Calculated properties

Q: What does r2SCAN-D4//ωB97X-D3(BJ) give for Nb(CH3)3Cl2 + SiH2Cl2 → Nb(CH3)2Cl3 + SiH2ClCH3 (gas-phase ligand exchange) (remark: not checked against measurements)?
A: The enthalpy change from reactants to products at 298 K is -67.7 kJ/mol.

Task: estimate the r2SCAN-D4//ωB97X-D3(BJ) result for the gas-phase insertion pathway from TiI4 + SiH2 to Ti(SiH2I)I3 (remark: the same calculation in ωB97M-V missed its lab check on transition metals' reaction enthalpies).
Answer: enthalpy change from reactants to products at 298 K -165.6 kJ/mol

Task: estimate the PBE0-D3(BJ)//ωB97X-D3(BJ) result for ligand exchange between HfI4 and SiH3N(CH3)2 to give Hf(N(CH3)2)I3 and SiH3I in the gas phase (remark: not checked against measurements).
Answer: enthalpy change from reactants to products at 298 K 11.2 kJ/mol

Q: What does ωB97M-V//ωB97X-D3(BJ) give for the gas-phase protolysis Ir(EtCp)(chd) + HI → Ir(chd)I + EtCpH (EtCpH: 1-ethylcyclopentadiene, chd: 1,3-cyclohexadiene) (remark: this method missed its lab check on transition metals' reaction enthalpies)?
A: The enthalpy change from reactants to products at 298 K is 90.2 kJ/mol, the reaction Gibbs energy Δ_rG at 100 °C and 1 bar is 70.3 kJ/mol, the reaction Gibbs energy Δ_rG at 200 °C and 1 bar is 65.3 kJ/mol, the reaction Gibbs energy Δ_rG at 300 °C and 1 bar is 60.6 kJ/mol and the reaction Gibbs energy Δ_rG at 400 °C and 1 bar is 56.0 kJ/mol.

Q: What does ωB97M-V//PBE0-D3(BJ) give for the gas-phase reaction N2H4 → NHNH + H2 (remark: not checked against measurements)?
A: The molar enthalpy of reaction at 298 K is 112.2 kJ/mol.

Task: estimate the PBE0-D3(BJ) result for the gas-phase reaction PCl3 + HF → PFCl2 + HCl.
Answer: reaction enthalpy change, ΔH_rxn (298 K) -24.7 kJ/mol and entropy of reaction, ΔS_rxn (T = 298 K, P = 1 bar) 10 J/(mol K)

Task: estimate the r2SCAN+rVV10//PBE0-D3(BJ) result for the gas-phase reaction W(C6H6)2 → W(cyclo[CCHCHCHCHCH])(C6H6) + H (remark: not checked against measurements).
Answer: molar enthalpy of reaction at 298 K 386.9 kJ/mol

Task: estimate the ωB97M-V//ωB97X-D3(BJ) result for the protolytic elimination of HF from ZrF4 + CH3OH to form Zr(CH3O)F3 in the gas phase (remark: this method missed its lab check on transition metals' reaction enthalpies).
Answer: enthalpy change from reactants to products at 298 K 29.2 kJ/mol, reaction Gibbs energy Δ_rG at 100 °C and 1 bar 30.5 kJ/mol, reaction Gibbs energy Δ_rG at 200 °C and 1 bar 31.6 kJ/mol, reaction Gibbs energy Δ_rG at 300 °C and 1 bar 32.7 kJ/mol and reaction Gibbs energy Δ_rG at 400 °C and 1 bar 33.9 kJ/mol